Simulation summary

- bare TiN(100) surface, N atom (bonded to H and 2 C) of intact adsorbed imidazole, adsorbed at a surface density of 0.86 × 10¹⁴ per cm²: r2SCAN ΔSCF on r2SCAN+rVV10 geometries (remark: not checked against measurements) initial-state part of the N 1s shift (relative to N bonded to H and 2 C in gaseous imidazole, after adding the adsorbate-free surface's work function) 1.18 eV